r2SCAN+rVV10 predicts that monoclinic PtVSbS₆ (P2₁/m, no. 11) has a ρ of 5.09 g cm⁻³, an E_compound − E_competing phases of 110 meV/atom, an energy of cohesion of 4.08 eV atom⁻¹ and a DOS(EF) of 0.38 per eV per atom.